Calculated properties

[r²SCAN+rVV10] bare ruthenium(0001), reaction Hf(NMe2)4 → C8H23HfN4* + H* (by C-H scission; Hf(NMe2)4 = tetrakis(dimethylamido)hafnium) at a full inhibitor layer of chlorotrimethylsilane (bound by SiMe3Cl → SiC3H8Cl* + ½ H2; 1.9 per nm²), 1.57 nm² supercell (remark: an unconfirmed saddle; other bonds change too; the inhibitors move aside, over an unknown barrier): QTAIM charge of the reacting Ru atom at the transition state = 0.08 e, QTAIM charge of the reacting C atom at the transition state = 0.17 e, QTAIM charge of the reacting H atom at the transition state = -0.05 e
[LAK on r²SCAN geometries] glassy InGaZnO4, O atom (bonded to 3 In; 3.15 Å from the defect) at an O vacancy holding one H (charge +1; as H on metal; the missing O was bonded to 3 In and 1 Zn; nearest metals Zn at 2.1 Å, In at 2.1 Å, In at 2.6 Å, In at 2.8 Å and Ga at 3.0 Å) (remark: such values missed their lab check; a learned potential made the glass; the structure isn't a minimum in HSE06): NQCC C_Q for ¹⁷O = 5.21 MHz
[optB88-vdW//rev-vdW-DF2] elementary step cyclo[CH2CH2CH2CHCHCH]* → 1,3-CHD* + H* over Rh(211), chd: 1,3-cyclohexadiene (remark: the same calculation in rev-vdW-DF2 missed its lab check): energy barrier for the surface reaction from the adsorbed initial state = 0.40 eV
[r²SCAN] defective monoclinic Hf0.25Zr0.75O2 (P21/c) containing non-charge-compensated O vacancies, 1.56% of O sites, fully relaxed, single Zr24Hf8O63 SQS (remark: not checked against measurements): energy relative to the polar orthorhombic Pca2_1 phase = -46.4 meV per formula unit
[RPBE] N at the Σ5 (210)[001] symmetric tilt grain boundary in fcc Ir, 1.21 solute atoms per nm² (remark: the same calculation in r2SCAN missed its lab check): minimum segregation energy over all sites, relative to the most stable bulk Ir site (negative if bound) = -1.12 eV
[LAK on r²SCAN geometries] In-Ga-Zn oxide (amorphous, 3:2:1 metal atomic ratio), O atom (neighbours Zn at 1.99 Å (which has 4 O), In at 2.16 Å (5 O), In at 2.17 Å (6 O), In at 2.46 Å (3 O); 2.4 Å from the defect) at an O vacancy (charge 0; the missing O was bonded to 3 In and 1 Ga; nearest metals In at 1.4 Å, Ga at 2.1 Å, In at 2.3 Å, In at 2.6 Å and Zn at 3.3 Å) (remark: such values missed their lab check; a learned potential made the glass; it may ionize in a larger cell; the sign means little, as η is near 1): NQCC C_Q for ¹⁷O = -2.16 MHz, quadrupolar asymmetry = 0.88
[HSE06] Al–Sc co-doped polar o-phase Hf0.5Zr0.5O2 (Pca2_1) with Al on 3.12% and Sc on 3.12% of cation sites, compensated by vacancies on 1.56% of O sites, fully relaxed, single Hf15Zr15AlScO63 SQS (remark: not checked against measurements): computed band gap (counting any defect levels) = 5.38 eV
[rev-vdW-DF2] Si3H8 surface species on NiSi(010) with Ni and Si in the outermost layer (axis lengths b < a < c) (remark: an adsorbate has partly split; some starts fell apart, so it may be short-lived): nearest surface Ni distance from adsorbate Si = 2.30 angstrom, nearest surface Ni distance from adsorbate H = 1.62 angstrom, longest Si–H bond in the adsorbed species = 1.66 angstrom, max. Si-Si bond length (adsorbate) = 2.79 angstrom
[RPBE//r²SCAN+rVV10] W(110), with half a layer of O in threefold hollows (2×1), MoF6 adsorbed, 1.13 nm² cell (remark: not checked against measurements; includes a rearrangement of the surface): adsorption energy for molecular (undissociated) adsorption, negative if favourable = 0.17 eV
[r²SCAN-D4//ωB97X-D3(BJ)] gaseous Mn(MeCp), name: (methylcyclopentadienyl)manganese: VIE = 6.94 eV, ionization energy (adiabatic) = 6.74 eV
[GGA-PBEsol] hydroxylated monoclinic HfO2(-111) with terminal and bridging OH densities of 2.3 and 2.3 nm⁻² respectively, band of the Hf-O stretch of OH bonded to Hf (mixed with the motion of the slab's own bonds; one mode per cell) at the reacting site before the step O-H* + HfBr4 → O-HfBr3* + HBr, cell area 1.3 nm² (remark: such values missed their lab check in r2SCAN+rVV10; less sure, as it couples to atoms that were held): band position (harmonic approximation) = 521 cm^-1
[r²SCAN] D023 Al3Zr(114) / 2.6 O atoms per nm² / D023 Al3Zr(114) junction, sequence from the lowest layer up, close-packed rows parallel, top and bottom leads aligned (remark: an idealized interface): net Bader charge per unit area of the O = -4.7 e/nm²
[RPBE//r²SCAN+rVV10] bare molybdenum(110), reaction Ta(NMe2)5 → TaC8H23N4* + C2H6N* + H* (in which further bonds part too; Ta(NMe2)5 = pentakis(dimethylamido)tantalum), 1.12 nm² supercell (remark: r2SCAN+rVV10 missed its lab check on barriers; a lower path may exist; other bonds change too): E_TS relative to the separated reactants = 2.08 eV
[HSE06 at r²SCAN's lattice] β-trisilicon tetranitride, H_i-H_i, charge state 0, C_3h symmetry: d(H–H) at the defect = 0.737 angstrom
[r²SCAN with spin–orbit coupling] LuCd3 (Cmcm), r2SCAN structure, axes c < a < b: Sharvin conductance per unit area through the (111) plane = 0.529 ×10¹⁵ S/m²
[r²SCAN] monoclinic zirconium(IV) oxide, V_O-V_Zr, charge -2, on the O site with 3 Zr at 2.05 to 2.16 Å, atom: Zr with 6 O at 1.93 to 2.27 Å, 2.3 Å from the defect: ground-state Bader charge of Zr = 2.60 e, Zr Bader charge variation ΔQ with respect to the perfect lattice = -0.06 e
[r²SCAN+rVV10] tetragonal ZrO2:Sc,Mo (P42/nmc, 6.25% Sc and 3.12% Mo relative to all cations), fully relaxed, single Zr29Sc2MoO64 SQS (remark: not checked against measurements): shortest edge length of the pseudo-cubic unit cell = 5.080 angstrom, intermediate edge length of the pseudocubic cell = 5.081 angstrom, max(a_pc, b_pc, c_pc) = 5.192 angstrom
[PBEsol ΔSCF on r²SCAN+rVV10 geometries] clean GaN(10-10), S atom (in SH; bonded to H, and to Ga of the surface) of reacted H2S (split into SH (on Ga) and H (on N)), adsorption density 1.01 nm⁻² (remark: not checked against measurements; other products may be lower): ΔBE(S 2p3/2) vs. gas-phase H2S (reference S bonded to 2 H) = -3.15 eV
[HSE06] (Mg, Ti)-codoped w-AlN with Mg on 4.17% and Ti on 4.17% of cation sites, single-domain, fully relaxed Al44Mg2Ti2N48 supercell, one special quasi-random structure (remark: not checked against measurements): piezoelectric tensor component e33 = 1.62 C/m2, piezoelectric tensor component e31 = -0.59 C/m2, piezoelectric tensor component e15 = -0.29 C/m2, substrate-clamped piezoelectric coefficient (e31,f) = -1.12 C/m2
[CCSD(T)//ωB97X-D3(BJ)] gas-phase dissociative electron attachment e⁻ + MoO(NMe2) → MoO + NMe2⁻ (remark: not checked against measurements; some of this molecule's thresholds have a large triples correction): minimum energy thermochemically required for the reaction at 0 K = 3.22 eV
[rev-vdW-DF2//r²SCAN+rVV10] amorphous Ta2O5 with 4.7 OH per nm², bis(ethylcyclopentadienyl)ruthenium adsorbed on a full inhibitor layer of ethanol (bound by EtOH + OH* → C2H5O* + H2O; 4.7 per nm²), less one molecule per cell,, 1.27 nm² cell (remark: not checked against measurements; one patch of a glass that a learned potential made; the slab has a lower form): adsorption energy for molecular (undissociated) adsorption, negative if favourable = -0.71 eV
[transition-state theory with Eckart tunneling on PW6B95-D3(BJ)//ωB97X-D3(BJ)] gas-phase silylation Cu(P(CH3)3)(acac) + SiH4 → Cu(P(CH3)3)(SiH3) + Hacac, Hacac: acetylacetone (enol), acac: acetylacetonate (remark: not checked against measurements): log10 of the bimolecular rate constant in cm³/(molecule·s) at 100 °C (high-pressure limit) = -28.6, log10 of the bimolecular rate constant in cm³/(molecule·s) at 200 °C (high-pressure limit) = -25.5, log10 of the bimolecular rate constant in cm³/(molecule·s) at 300 °C (high-pressure limit) = -23.4, log10 of the bimolecular rate constant in cm³/(molecule·s) at 400 °C (high-pressure limit) = -21.8
[harmonic transition-state theory on rev-vdW-DF2] scission of surface-bound CCCCC into surface-bound CCC and C2 on the Al/Rh termination of RhAl(110) (remark: this method missed its lab check on barriers): log10(k_1/s⁻¹), forward step, T = 200 °C = -5.8, log10(k_1/s⁻¹), forward step, T = 300 °C = -2.6, log10(k_1/s⁻¹), forward step, T = 400 °C = -0.4, log10(k_rev/s⁻¹) at 300 °C, per site at unit coverages = 1.5
[r²SCAN] monoclinic (P21/c) Hf0.5Zr0.5O2 with Al on 6.25% of the cation sites and compensating vacancies on 1.56% of the O sites, clamped to the polar phase's (001) plane at +3% biaxial strain, in its own lowest orientation, one quasi-random Hf15Zr15Al2O63 cell (remark: not checked against measurements): computed band gap (counting any defect levels) = 4.34 eV